Crystal & Symmetry & Functional & Result \\
\hline
ScMgCu & P-62m & r²SCAN & unscreened intraband plasma energy 4.15 eV; smallest principal Drude plasma energy ħω_p 3.65 eV; lowest plasmon energy ħω_pl 4.88 eV; width of the transparent region above the plasmon frequency 0.00 eV; plasmonic quality factor −ε_1/ε_2 at 633 nm 0.87; solar-weighted absorptance of an optically thick sample 34 % \\
RuNiHf2 & P4/mmm, No. 123 & r²SCAN & reflectivity for light of wavelength 450 nm 42 %; reflectivity for light of wavelength 550 nm 46 %; reflectivity for light of wavelength 633 nm 48 %; reflectivity for light of wavelength 650 nm 48 % \\
Ru3IrGa4 & Pmmm & r²SCAN & nearest-neighbour Ru–Ga distance 2.58 Å; nearest-neighbour Ir–Ga distance 2.60 Å \\
Pd2RbH & Fd-3m, No. 227 & r²SCAN & electron effective mass 0.47 m_0 \\